First-principles data

With PBE+D3(BJ), we obtain for In3GaSe4 [P3m1, no. 156] a directionally averaged hole effective mass (harmonic mean) of 0.121 m_e, a G_VRH of 14.94 GPa, a VRH Young's modulus of 37.94 GPa, a c11 of 67.47 GPa and a c12 of 21.17 GPa. Calculations on Cd3SeTe2 [I-4m2] with DFT (PBE) yield a directionally averaged hole effective mass (harmonic mean) of 0.120 m_e. With PBE+SOC, we obtain for CsRbH2 [P4/mmm, no. 123] a directionally averaged hole effective mass (harmonic mean) of 0.747 m_e. Calculations on Mg2Zn3O5 [C2/m, no. 12] (shear strain of +4.5% between the [010] and [100] directions) with DFT (PBE) (remark: doubtful) yield a directionally averaged hole effective mass (harmonic mean) of 1.034 m_e. With DFT (LDA), we obtain for InGa3Al2As6 [C2, no. 5] a directionally averaged hole effective mass (harmonic mean) of 0.060 m_e. Calculations on GeSSe [P3m1, no. 156] with r²SCAN+rVV10 (remark: doubtful) yield a directionally averaged hole effective mass (harmonic mean) of 0.524 m_e. With DFT (PBE), we obtain for H2TaNbO6 [R32, no. 155] a directionally averaged hole effective mass (harmonic mean) of 0.790 m_e. With DFT (PBE), we obtain for Ba3SnTi2O9 [P4/mmm, no. 123] (remark: doubtful) a directionally averaged hole effective mass (harmonic mean) of 1.380 m_e. With DFT (PBEsol), we obtain for Li3Sb [Fm-3m, no. 225] a directionally averaged hole effective mass (harmonic mean) of 0.285 m_e. Calculations on rock-salt RbF [Fm-3m] (-3% biaxial strain in the (110) plane) with DFT (PBE) (remark: doubtful) yield a directionally averaged hole effective mass (harmonic mean) of 2.796 m_e. With revPBE, we obtain for InGaAlP3 [P3m1, no. 156] a directionally averaged hole effective mass (harmonic mean) of 0.269 m_e. Calculations on Ge2CO2 [I-4m2, no. 119] with r²SCAN+D3(BJ) (remark: doubtful) yield a directionally averaged hole effective mass (harmonic mean) of 0.666 m_e. With DFT (LDA), we obtain for WMo3S3Te5 [Pm, no. 6] (P = 2 GPa) a directionally averaged hole effective mass (harmonic mean) of 1.949 m_e. Calculations on wurtzite MgTe [P63mc, no. 186] (biaxial ε_∥ = +0.5%, (0001) plane) with DFT (PBE) yield a directionally averaged hole effective mass (harmonic mean) of 0.456 m_e, an energy relative to the unstrained structure of 0.305 meV per atom and an average in-plane normal stress (+ tensile, − compressive) of 0.296 GPa. With PBE+D3(BJ), we obtain for Sn2HfS6 [P-3m1, no. 164] (remark: doubtful) a directionally averaged hole effective mass (harmonic mean) of 0.845 m_e. With DFT (LDA), we obtain for GeSn2ZnO4 [P4mm] a directionally averaged hole effective mass (harmonic mean) of 0.878 m_e. Calculations on InGa2Al2Sb5 [Imm2, no. 44] with SCAN yield a directionally averaged hole effective mass (harmonic mean) of 0.078 m_e. Experiment gives AlSb (zincblende, F-43m) a hole mass of 0.4 m_e (300 K). Calculations on wurtzite AlSb with PBE+D3 yield a directionally averaged hole effective mass (harmonic mean) of 0.224 m_e. Calculations on ScAlN2 [P4/mmm, no. 123] (biaxial ε_∥ = +1.6%, (110) plane) with DFT (LDA) yield a directionally averaged hole effective mass (harmonic mean) of 0.253 m_e, an energy relative to the unstrained structure of 7.179 meV per atom and an average in-plane normal stress (+ tensile, − compressive) of 7.160 GPa. Calculations on CsPbI3 [Pm-3m, no. 221] with DFT (PBEsol) yield a directionally averaged hole effective mass (harmonic mean) of 0.113 m_e, a G_VRH of 7.45 GPa, a VRH Young's modulus of 19.54 GPa, a c11 of 42.61 GPa and a c12 of 4.60 GPa. Calculations on 1T-SnSSe (biaxial ε_∥ = +1.5%, (0001) plane) with DFT (LDA) (remark: doubtful) yield a directionally averaged hole effective mass (harmonic mean) of 0.532 m_e. With DFT (PBE), we obtain for LaYAl2O6 [P4/mmm] (remark: doubtful) a directionally averaged hole effective mass (harmonic mean) of 0.852 m_e. Calculations on Sr2ZrHfO6 [P4/mmm, no. 123] (P = 4 GPa) with revPBE (remark: doubtful) yield a directionally averaged hole effective mass (harmonic mean) of 1.244 m_e. Calculations on NaLaSn2O6 [I-42m, no. 121] with DFT (PBE) (remark: doubtful) yield a directionally averaged hole effective mass (harmonic mean) of 1.559 m_e.